Li2 O3 U1 (C2/m, no. 12) by SevenNet-0 (machine-learned potential) (remark: without LO-TO splitting) → highest optical phonon frequency at Γ 534 cm-1
Pt1 Ru9 (P-6m2, no. 187) by PBEsol (remark: without LO-TO splitting) → highest optical phonon frequency at Γ 276 cm-1
C2 N3 Ta2 W3 (P3m1, no. 156) by MACE-MPA-0 (machine-learned potential) (remark: without LO-TO splitting) → highest optical phonon frequency at Γ 476 cm-1
Cr7 Ge1 (Pm-3, no. 200) by PBEsol (remark: without LO-TO splitting) → highest optical phonon frequency at Γ 325 cm-1
Fe1 Mn4 Ni4 (I4/mmm, no. 139) by PET-OMat-S (machine-learned potential) (remark: not the ground state; without LO-TO splitting) → highest optical phonon frequency at Γ 273 cm-1
Mg4MnSe4Te (I-4) by PBEsol (remark: without LO-TO splitting) → highest optical phonon frequency at Γ 282 cm-1
Tl2LiCrH6 (P-3m1) by MACE-MPA-0 (machine-learned potential) (remark: without LO-TO splitting) → highest optical phonon frequency at Γ 1436 cm-1
Al3 Co3 Si1 (R-3m, no. 166) by PET-OMat-S (machine-learned potential) (remark: without LO-TO splitting) → highest optical phonon frequency at Γ 432 cm-1
ordered ZrPtGa0.5Al0.5 (P-6m2, no. 187) by PET-OMat-S (machine-learned potential) (remark: without LO-TO splitting) → highest optical phonon frequency at Γ 313 cm-1
Ba2 Cu3 In9 Sr1 (Fmm2, no. 42) by PET-MAD-S 1.6 (machine-learned potential) (remark: without LO-TO splitting) → highest optical phonon frequency at Γ 192 cm-1
Al1 Ru1 Ta1 (Amm2, no. 38) by PET-MAD-S 1.6 (machine-learned potential) (remark: without LO-TO splitting) → highest optical phonon frequency at Γ 513 cm-1
Cu1 Mo4 Ti1 (F-43m, no. 216) by MACE-MPA-0 (machine-learned potential) (remark: without LO-TO splitting) → highest optical phonon frequency at Γ 179 cm-1